[r2SCAN+rVV10] AsTe3Tl3 (P2_13, no. 198): density ρ = 7.62 g cm⁻³, formation energy ΔE_cp relative to the most competing phases = 3 meV atom⁻¹, E_coh per atom = 2.75 eV/atom
[r2SCAN+rVV10] chalcopyrite AlCuTe2: density ρ = 5.30 g cm⁻³, formation energy ΔE_cp relative to the most competing phases = -33 meV atom⁻¹, E_coh per atom = 3.60 eV/atom; vs experimental value: density = 5.5 g/cm³ (chalcopyrite)